Calculated properties

With HSE, we obtain for wz-GaN:Ca,Ge with 16.7% Ca and 16.7% Ge as percentages of all cation sites (stress-free, one quasi-random Ga32Ca8Ge8N48 cell) (remark: not checked against measurements) a kt2 (electromechanical coupling) of 2.1 %.